{"compound": "(110)-oriented silicon in which every top surface atom carries one H atom", "system": "etch step (*Si)(*SiH)2SiH + F(g) → (*Si)(*SiH)2Si• + HF(g) (F• taking H), simulation cell of 1.25 nm²", "method": "HSE06-D3(BJ)//r²SCAN+rVV10", "remark": "its k-points omit Γ, so the gap may be too wide", "theoretical initial thin-slab band gap including surface states [eV]": 2.51, "vacuum-referenced highest occupied eigenvalue of the slab prior to the step [eV]": -5.54, "lowest unoccupied level of the slab relative to the vacuum level before reaction [eV]": -3.03, "theoretical gap between the highest occupied and lowest unoccupied levels of the thin slab, surface states included, after the step and loss of any gaseous product [eV]": 1.57, "highest occupied energy level of the slab relative to vacuum after the reaction step and removal of any gaseous product [eV]": -5.28, "lowest unoccupied energy level of the slab relative to vacuum after the reaction step and removal of any gaseous product [eV]": -3.71}
{"compound": "amorphous SiO2 with 4.1 F per nm²", "system": "etch step (*O)3SiF + CHF3(g) → (*O)2SiF2 + *OCHF2 (CHF3 breaking the Si-O back bond), at the Si that starts bonded to F at 1.56, O at 1.61, O at 1.62 and O at 1.64 Å, whose 1.64 Å bond breaks, 1.45 nm² cell", "method": "r²SCAN+rVV10", "remark": "one edge is a state of the slab's back; one patch of a glass that a learned potential made; one site of one small amorphous model; the surface is metastable, as it has a lower form", "theoretical initial thin-slab band gap including surface states [eV]": 6.49, "theoretical E_gap (thin slab, incl. surface states, TS) [eV]": 2.43, "theoretical HOMO–LUMO gap of the thin slab with the reaction products adsorbed, including surface states [eV]": 6.63}